Simulation summary

hcp Tm, biaxially strained by +3% in the (0001) plane by LDA → largest local magnetic moment (spin contribution) 1.172 μB, energy difference ΔE with respect to the unstrained lattice 11.08 meV per atom, average in-plane stress (σxx + σyy)/2 (tensile > 0) 2.007 GPa [measured: unstrained Tm (hexagonal, P63/mmc): ordered moment = 7 μB (for Tm, neutron diffraction)]
Mg3PdAu8 [P-4m2] by PBEsol → calculated density 13.08 g/cm^3, average nearest-neighbor distance ⟨dNN⟩ 2.770 angstrom, lattice constant a 5.313 angstrom, c 7.895 angstrom, average Au-site bond length (first coordination sphere) 2.827 angstrom
Hg5S4Se [R3m] by PBE → formation enthalpy -0.30 eV atom⁻¹
SrCaPI [Pmm2], at 1.5 GPa by PBEsol (remark: doubtful) → average ε∞ 4.946
CuLu3S3Te2 [P-62m], biaxially strained by -3% in the (10-10) plane by PBE → calculated Eg 1.38 eV
TiNbGe2 [Pmmm] by PBEsol → near-Fermi-level density of states (DOS, window half-width ≈ 0.4 eV) 0.578 states/eV per atom, max. Γ phonon freq. (computed cell) 319.2 cm⁻¹
Pt2ZnCdF12 [P-1] by PBE+rVV10L → calculated smallest direct gap 1.966 eV
Ge4HfSnO8 [P2/m] by SCAN (remark: doubtful: it includes the strain energy of another functional's geometry) → formation enthalpy -1.87 eV atom⁻¹
W2O3S3 [Cmm2], +0.5% uniaxial strain along [010] by LDA → calculated Eg 0.00 eV
AgYS2O8 [Amm2] by LDA (remark: doubtful) → CBM effective mass 0.51 m₀
MoReS2Se2 [P3m1] by PBE+D3(BJ) → near-Fermi-level density of states (DOS, window half-width ≈ 0.2 eV) 0.484 states/eV per atom
TaSbI [P3m1], keeping the TaAsI lattice by rev-vdW-DF2 → near-Fermi-level density of states (DOS, window half-width ≈ 0.2 eV) 0.635 states/eV per atom, ⟨vF⟩ 4.765 10⁵ m/s
SnGa3 [Cm] by BLYP → near-Fermi-level density of states (DOS, window half-width ≈ 0.2 eV) 0.356 states/eV per atom
AlGa4As2Sb3 [R3m] by PBE (remark: doubtful) → near-Fermi-level density of states (DOS, window half-width ≈ 0.2 eV) 0.033 states/eV per atom
WTa [P4/nmm] by PBE → near-Fermi-level density of states (DOS, window half-width ≈ 0.2 eV) 0.640 states/eV per atom, ⟨vF⟩ 6.763 10⁵ m/s, Drude ħω_p (rms average over x, y and z) 7.381 eV, bare in-plane plasma frequency ωp,ab 7.516 eV, ωp ∥ c 7.104 eV, directionally averaged resistivity–mean free path product 7.218 10⁻¹⁶ Ω m²
Mn2BiScO6 [R3] by PBEsol (remark: doubtful: it includes the strain energy of another functional's geometry) → formation enthalpy -2.06 eV atom⁻¹